Calculated properties

Formula, Symmetry, Theory, Result
CaSb2O4, P42/mbc, r²SCAN, average Bader charge of Ca 1.58 e; average Bader charge of Sb 1.88 e; average Bader charge of O -1.34 e
orthorhombic Ba4Sb2SiS11, "Cmc21, #36", r²SCAN+rVV10, average Bader charge of Ba 1.52 e; average Bader charge of Sb 1.23 e; average Bader charge of Si 2.69 e; average Bader charge of S -1.02 e
monoclinic GaTiI4, "C2/m, #12", r²SCAN+U+rVV10, average Bader charge of Ga 0.57 e; average Bader charge of Ti 1.60 e; average Bader charge of I -0.54 e
triclinic C11H13ClN2O5S, "P-1, #2", r²SCAN+rVV10, average Bader charge of C 0.17 e; average Bader charge of H 0.08 e; average Bader charge of O -0.97 e; average Bader charge of N -0.48 e; average Bader charge of S 3.17 e; average Bader charge of Cl -0.31 e
CsHg2MnI8, P-1, r²SCAN+U+rVV10, average Bader charge of Cs 0.85 e; average Bader charge of Hg 0.45 e; average Bader charge of Mn 1.20 e; average Bader charge of I -0.37 e
monoclinic Pd5Au7, "C2/m, #12", r²SCAN, average Bader charge of Pd 0.06 e; average Bader charge of Au -0.04 e
orthorhombic OsOF3, "Cmcm, #63", r²SCAN+rVV10, average Bader charge of Os 2.64 e; average Bader charge of O -0.81 e; average Bader charge of F -0.61 e
monoclinic Hg3ReF6, "C2/m, #12", r²SCAN+rVV10, average Bader charge of Hg 0.32 e; average Bader charge of Re 2.92 e; average Bader charge of F -0.64 e
orthorhombic ZrCu2P2, "Cmcm, #63", r²SCAN, average Bader charge of Zr 1.75 e; average Bader charge of Cu 0.06 e; average Bader charge of P -0.94 e
Ca3Mn2Ge3O12 garnet, "I41/a, #88", r²SCAN+U, average Bader charge of Ca 1.62 e; average Bader charge of Mn 1.90 e; average Bader charge of Ge 2.42 e; average Bader charge of O -1.33 e
tetragonal K4Cu3Br10, "I4/mmm, #139", r²SCAN+U+rVV10, average Bader charge of K 0.87 e; average Bader charge of Cu 0.73 e; average Bader charge of Br -0.56 e
Mn3Fe5, Pmm2, r²SCAN, average Bader charge of Mn 0.18 e; average Bader charge of Fe -0.11 e
orthorhombic TiNiP, "Pnma, #62", r²SCAN, average Bader charge of Ti 1.42 e; average Bader charge of Ni -0.17 e; average Bader charge of P -1.24 e
MoFeRh14, P4/mmm, r²SCAN, average Bader charge of Mo 1.03 e; average Bader charge of Fe 0.79 e; average Bader charge of Rh -0.13 e
HfTi5Sn3, P63/mcm, r²SCAN, average Bader charge of Hf 0.62 e; average Bader charge of Ti 0.81 e; average Bader charge of Sn -1.55 e
tetragonal Hf5SnSb2, "I4/mcm, #140", r²SCAN, average Bader charge of Hf 0.96 e; average Bader charge of Sn -1.44 e; average Bader charge of Sb -1.67 e
Zr2TaPd9, P4/mmm, r²SCAN, average Bader charge of Zr 1.80 e; average Bader charge of Ta 1.52 e; average Bader charge of Pd -0.57 e
GeNb2O6, Cc, r²SCAN, average Bader charge of Ge 1.43 e; average Bader charge of Nb 2.87 e; average Bader charge of O -1.20 e
Tl2LaCeS4, P2/m, r²SCAN+rVV10, average Bader charge of Tl 0.60 e; average Bader charge of La 1.90 e; average Bader charge of Ce 1.87 e; average Bader charge of S -1.24 e
rhombohedral Mg3MoO6, "R-3, #148", r²SCAN, average Bader charge of Mg 1.77 e; average Bader charge of Mo 2.92 e; average Bader charge of O -1.37 e
orthorhombic SrNi2Sn2, "Fddd, #70", r²SCAN, average Bader charge of Sr 1.40 e; average Bader charge of Ni -0.51 e; average Bader charge of Sn -0.19 e
orthorhombic LaZn7Al5, "Imm2, #44", r²SCAN, average Bader charge of La 1.34 e; average Bader charge of Zn -0.52 e; average Bader charge of Al 0.46 e
tetragonal Ba2PtAu3In4, "P-4m2, #115", r²SCAN, average Bader charge of Ba 1.34 e; average Bader charge of Pt -1.09 e; average Bader charge of Au -1.08 e; average Bader charge of In 0.41 e
triclinic C13H16F3NO, "P-1, #2", r²SCAN+rVV10, average Bader charge of C 0.29 e; average Bader charge of H 0.06 e; average Bader charge of O -1.27 e; average Bader charge of N -1.34 e; average Bader charge of F -0.68 e